First-principles data

Q: What does vdW-DF-C09 give for Ti3Sn5O16 in C2 (remark: doubtful: it includes the strain energy of another functional's geometry)?
A: The formation enthalpy is -2.4 eV per atom.

Task: estimate the MS-B86bl result for Ru₅Rh₃Pt₂ in P3m1 (remark: doubtful: it includes the strain energy of another functional's geometry).
Answer: formation enthalpy 0.0 eV per atom

Q: What does r²SCAN+rVV10 give for Ru₂OsP₁₂ in P1 (remark: doubtful: it includes the strain energy of another functional's geometry)?
A: The formation enthalpy is -0.5 eV per atom.

Q: What does SCAN+rVV10 give for Zr12AlIn5N6 in P-62m (remark: doubtful: it includes the strain energy of another functional's geometry)?
A: The formation enthalpy is -1.3 eV per atom.